{"compound": "SrLa4Se5", "space_group": "I4/mmm", "system": "(001) surface, 15.1 Å film", "method": "PET-OMAD-S (machine-learned potential)", "surface energy [J/m²]": 0.49}
{"compound": "PdSe2(001)", "space_group": "Pa-3", "system": "9.3 Å thick", "method": "MACE-MPA-0 (machine-learned potential)", "surface energy [J/m²]": 0.19}
{"compound": "Zr2PdGe2", "space_group": "P4/mbm", "system": "(100) surface, 6.6 Å film", "method": "r²SCAN", "surface energy [J/m²]": 1.81}
{"compound": "PtNi2Ag3O6(010)", "space_group": "C2/m", "system": "13.5 Å thick", "method": "HSE", "remark": "doubtful: it includes the strain energy of another functional's geometry", "surface energy [J/m²]": 0.69}
{"compound": "AlB2As3(100)", "space_group": "I-4m2", "system": "5.3 Å thick", "method": "GGA-PBEsol", "surface energy [J/m²]": 1.08}
{"compound": "CoGaGe(100)", "space_group": "P4/nmm", "system": "7.8 Å thick", "method": "r²SCAN", "remark": "doubtful: it includes the strain energy of another functional's geometry", "surface energy [J/m²]": 1.34}
{"compound": "NiPtBi2(10-10)", "space_group": "P-3m1", "system": "11.1 Å thick", "method": "GGA-PBEsol", "surface energy [J/m²]": 0.79}
{"compound": "Sc2IrPt", "space_group": "P4/mmm", "system": "(110) surface, 6.8 Å film", "method": "GGA-PBEsol", "surface energy [J/m²]": 1.65}